Simulation summary

initially bare Ir(111), after adsorbing 7.9 H per nm², 0.76 nm² cell by r2SCAN+rVV10 (remark: from a provisional projection) => mean ICOHP of the intact back bonds to Ir before the modification (surface Ir bonded to 1 H of the added atoms) -1.53 eV, mean ICOHP of the intact back bonds to Ir after the modification (surface Ir bonded to 1 H of the added atoms) -1.43 eV